Simulation summary

Experimentally, MgTiO3 (R-3) has a band gap of 3.7 eV (298 K). geikielite (magnesium titanate) (R-3) was studied in HSE06 hybrid DFT, where its computed bandgap equals 5.34 eV.